formula & space group & system & theory & result \\
\hline
Na$_{3}$Au$_{5}$S$_{4}$ & Ccc2 & temperature: 300 & Boltzmann equation in PET-MAD, on a structure that the potential relaxed and DFT didn't & Tr(κ$_{L}$)/3 at 300 K (BTE, ML interatomic potential) 0.57 W/m-K; lattice thermal conductivity along the most conductive direction at 300 K from the Boltzmann transport equation with a machine-learned potential 0.68 W/m-K; κ$_{L}$ along the lowest-κ direction at 300 K (MLIP, BTE) 0.39 W/m-K; max-to-min anisotropy ratio of the phonon thermal conductivity at 300 K from BTE calculations with a machine-learned force field 1.72; MLIP-BTE average κ$_{lat}$ at 300 K with no isotope scattering 0.57 W/m-K; mode-averaged relative phonon linewidth ⟨Γ/ω⟩ (MLFF + BTE, 300 K) 5.00 % \\
NiPtS$_{2}$(101) surface & Pmmm & spin polarisation off & r²SCAN & surface energy γ 0.75 J m-2 \\